lone Ru ad-atom on Cu(110) by r2SCAN+rVV10 (remark: this method missed its lab check on barriers; the adatom is metastable, as it's lower once it enters or rearranges the surface) -> surface migration energy by the hopping mechanism, easiest direction 0.495 eV, hopping diffusion barrier along the second easiest direction 1.907 eV, E_exch, barrier for swapping with a top-layer atom 0.409 eV